First-principles data

1. Zn3SeS2 (Fdd2): r²SCAN+rVV10 mean free path above which phonons carry half of the heat at 300 K (Boltzmann transport, r²SCAN) 309.1 nm, mean κ_lat at 300 K with no phonon–isotope scattering (r2SCAN phonon BTE) 16.78 W/(m·K), r2SCAN BTE 4ph share of heat-carrying phonon scattering at T = 300 K 15.9 %